Within DFT-r2SCAN, MgPd2Pt [P4/mmm] is found to have a DOS at the Fermi level (SOC included) of 0.97 per eV per atom.
tetragonal CaHfTiPt2 [I-4m2] was studied in DFT-r2SCAN, where its DOS at the Fermi level (SOC included) equals 0.45 per eV per atom and its binding energy per atom relative to free atoms (SOC included) equals 5.51 eV/atom.
tetragonal Ag4AuGa4 [I4/mmm] was studied in DFT-r2SCAN, where its DOS at the Fermi level (SOC included) equals 0.31 per eV per atom.
Within r2SCAN+rVV10, tetragonal CaSnSb [P4/nmm] is found to have a DOS at the Fermi level (SOC included) of 0.29 per eV per atom.
orthorhombic Zr3IrPd [Cmcm] was studied in DFT-r2SCAN, where its DOS at the Fermi level (SOC included) equals 0.86 per eV per atom.
Within DFT-r2SCAN, tetragonal Ti4MnIr3 [I4/mmm] is found to have a DOS at the Fermi level (SOC included) of 0.71 per eV per atom and a binding energy per atom relative to free atoms (SOC included) of 5.90 eV/atom.
Ni2Pt2Cu3 [C2/m] was studied in DFT-r2SCAN, where its DOS at the Fermi level (SOC included) equals 0.71 per eV per atom and its binding energy per atom relative to free atoms (SOC included) equals 4.53 eV/atom.
Within r2SCAN+rVV10, monoclinic Tl2Np2TiS6 [C2/m] is found to have a DOS at the Fermi level (SOC included) of 0.16 per eV per atom.
Within DFT-r2SCAN, orthorhombic CePtSn [Pnma] is found to have a DOS at the Fermi level (SOC included) of 0.85 per eV per atom.
Within DFT-r2SCAN, hexagonal YAu4Bi [P6/mmm] is found to have a DOS at the Fermi level (SOC included) of 0.42 per eV per atom.
Within DFT-r2SCAN, monoclinic Sc8Co2Sn [C2/m] is found to have a DOS at the Fermi level (SOC included) of 0.73 per eV per atom.
Within r2SCAN+rVV10, orthorhombic TlCe2Se6 [Immm] is found to have a DOS at the Fermi level (SOC included) of 0.57 per eV per atom.
orthorhombic SrPtSn [Pnma] was studied in DFT-r2SCAN, where its DOS at the Fermi level (SOC included) equals 0.41 per eV per atom.
tetragonal Pd14BiSb [P4/mmm] was studied in DFT-r2SCAN, where its DOS at the Fermi level (SOC included) equals 0.80 per eV per atom.
Within r2SCAN+rVV10, monoclinic Cs3Na2Sb4 [C2/m] is found to have a DOS at the Fermi level (SOC included) of 0.16 per eV per atom.
Within DFT-r2SCAN, tetragonal Sr2Pt4GaGe3 [P-4m2] is found to have a DOS at the Fermi level (SOC included) of 0.52 per eV per atom.